DFT results

r2SCAN+rVV10//rev-vdW-DF2 gives hydrogen atom on rhodium (211) at a MeCp precoverage of 1.7 per nm² (1.78 nm² surface supercell) (remark: the same calculation in rev-vdW-DF2 missed its lab check on clean surfaces; the layer has a lower arrangement that the search missed; the slab's lower magnetic state isn't used) a formation energy relative to H2(g) of -0.72 eV.

rev-vdW-DF2 predicts that CH3CCHC* on Al/Cu-terminated θ-CuAl2(101) (remark: this method missed its lab check) has a formation energy with CH4(g) and H2(g) as reference states of 4.58 eV.

HSE06 (relaxed in HSE06) gives one added water molecule (whole or as two hydroxyls) in amorphous Ga-Zn oxide (Ga:Zn = 1:2) (at a site beside a void where it rests at charge 0 as two hydroxyls, with O bonded to Ga at 1.86 Å, Ga at 1.88 Å, and O bonded to Zn at 2.01 Å, Zn at 2.06 Å, Zn at 2.07 Å, Fermi level at the conduction band minimum, against water vapour) (remark: a learned potential made the glass; not checked against measurements, and a related check on crystals missed; without dispersion; one site in one model; includes a lasting rearrangement of the glass) a formation energy in charge state 0 of -1.09 eV.

optB88-vdW//rev-vdW-DF2 gives Al(C2H5)(acac) adsorbed on Al/Cu-terminated η2-CuAl(001) (axes b < c < a) (acac: acetylacetonate) (remark: the same calculation in rev-vdW-DF2 missed its lab check) an E_f (vs. Al(s), CH4(g), H2O(g), H2(g)) of 2.19 eV.

RPBE//rev-vdW-DF2 predicts that adsorbed Ni(cyclo[CCHCHCHCH])(CH2CHCH2) on a NiAl(100) surface with an Al top layer (remark: the same calculation in rev-vdW-DF2 missed its lab check; an adsorbate's ring lies on the surface, and has nearly left its metal) has a formation energy referenced to solid Ni and gas-phase CH4 and H2 of 8.54 eV.

RPBE//rev-vdW-DF2 predicts that TiI adsorbed on Al-terminated γ-TiAl(110) precovered with 17.5 Al per nm² (1.37 nm² surface supercell) (remark: the same calculation in rev-vdW-DF2 missed its lab check on clean surfaces) has a formation energy referenced to solid Ti and gas-phase HI and H2 of -1.45 eV and a coverage-induced change in adsorption energy from the clean surface (positive if weaker) of 0.12 eV.

r2SCAN predicts that interstitial O near the interface of amorphous HfO2 on amorphous In2O3 (5.0 Å into the amorphous In2O3 from interface 2, bonded to 2 In + 1 O at charge +2, bonded to 3 In at charge -2, Fermi level at the VBM of amorphous In2O3, against O2 molecules) (remark: one site in one model; its depth differs with its charge; not checked against measurements) has a defect formation energy in charge state +2 of -0.84 eV.

r2SCAN predicts that V_Si near the Si3N4/Si(001) interface (9.3 Å inside the Si as measured from interface 1, site with 4 bonds to Si, EF = 0 (VBM of Si), relative to elemental Si) (remark: one site in one model; the defect moves or rebonds away from this site; the carrier is trapped on other atoms nearby; not checked against measurements) has a defect formation energy in charge state -2 of 5.08 eV.